S on the Cu site at the CSL interface between Al-terminated θ-CuAl₂(001) and O-terminated α-quartz SiO₂(0001), one solute atom per 1.08 nm², matched at 3:5 surface cells, rotated by 15°, SiO2 strained by 3.5% and -0.4% by DFT-r2SCAN (remark: not checked against measurements; an idealized interface, with no sites tried inside the SiO2; the partner has distorted; the conductor would break within itself first; the fracture surfaces are metastable; the bare oxygen-rich face may have a lower form) -> free-surface segregation energy from its most stable form, off the lattice sites beside an empty Cu site, in bulk CuAl2 (negative if bound) (solute on the CuAl2 fracture surface) -2.15 eV